Simulation summary

As2Ge [Pbam, #55], carriers: holes
functional: HSE
mh* in the lightest direction (HSE06): 0.33 m0
largest eigenvalue of the HSE06 hole effective mass tensor: 1.09 m0
assured DOS mass md* for holes from HSE06: 0.82 m0
p-type Fermi surface complexity factor calculated with the HSE06 hybrid functional: 2.0
assured Nv*K* for holes (HSE06): 1.7
smallest HSE06-calculated vertical energy distance from the hole band to the next band near the VB edge: 0.00 eV